Crystal & Space group & Case & Functional & Remark & Result \\
\hline
non-crystalline In–Ga–Zn oxide with [In]:[Ga]:[Zn] = 2:3:1 & - & Zn atom (bonded to 4 O at 1.96 to 2.08 Å), quenched structure 6, no defects & LAK on r2SCAN geometries & such values missed their lab check; a learned potential made the glass & ⁶⁷Zn quadrupolar coupling constant C_Q -19.4 MHz \\
alpha-Al2O3 & - & Mg at the Al position next to Si at the Al position (MgAl–SiAl), most favourable atomic arrangement for each defect charge & HSE06 & the pair may not be bound; not checked against measurements & relaxation volume in charge state -2 with the Fermi level at the valence band maximum 14.1 Å3; trace of the relaxation volume tensor for q = -2, EF at the CBM -2.4 Å3; slope of defect formation energy vs. (001) biaxial tensile strain, charge state -2, Fermi level at VBM -579 meV/%; strain derivative of the defect formation energy for uniaxial stress along [100] (tensile strain positive), charge state -2, EF at the VBM, minimum over defect orientations -220 meV/%; maximum strain derivative of the defect formation energy over orientations, uniaxial tension along [100], charge state -2, Fermi level at the VBM -193 meV/% \\
Rh(CH2CHCH2)(CO) adsorbed on Si-terminated RhSi(011) (MnP type, axes b < a < c) carrying 6.3 preadsorbed Cl per nm² & - & slab area 1.58 × 10⁻¹⁴ cm² per cell & r2SCAN+rVV10//rev-vdW-DF2 & the same calculation in rev-vdW-DF2 missed its lab check on clean surfaces & formation energy relative to Rh(s), CH4(g), H2O(g) and H2(g) 3.99 eV \\
SiC & P6_3mc & substitutional Mo on the Si site at the Si-core vacancy-type Frank partial, 4H, 1/4[0001] Burgers vector, ⟨11-20⟩ line, (0001) fault, lowest core configuration found, one defect per 12.3 Å of dislocation line & HSE06 on r2SCAN geometries & the same calculation in r2SCAN missed its lab check in Si & dislocation binding energy for a Fermi level 0.59 eV above the valence band maximum, positive if attractive 1.50 eV; dislocation binding energy for a Fermi level 2.27 eV above the valence band maximum, positive if attractive 1.38 eV \\